First-principles data

Fe2TiSi [Fm-3m] by r²SCAN+rVV10 → density ρ 6.97 g/cm3, ΔE vs. competing phases -50 meV/atom, energy of cohesion 5.45 eV per atom
PrYThAl4 [Imm2, No. 44] by r2SCAN (remark: 4f moments left out) → magnetic moment 0.1 μ_B/atom
TlZn2TaO6 [R3] by r²SCAN+rVV10 → magnetic moment 0.0 μ_B/atom
LuCoGe3 [Cmmm], (131) surface by RPBE → adsorption energy of CH3 calculated with the RPBE functional 0.63 eV
Li2Cd3Cl8 [R-3m] by r²SCAN+rVV10 → calculated band-gap energy 3.6 eV
Sc6TeO12 [R-3, No. 148], interstitial H atom by r²SCAN, against HSE06's band edges → Hi donor level below the CBM 1.54 eV, acceptor level above the VBM 3.87 eV, distance of the deepest charge transition level from the closer band edge 1.54 eV
NdNi2Sb2 [P4/nmm, No. 129] by r2SCAN (remark: 4f moments left out) → magnetic moment 0.0 μ_B/atom
LiMgHf2Al2 [P-4m2], (111) surface by PBE → WF 4.0 eV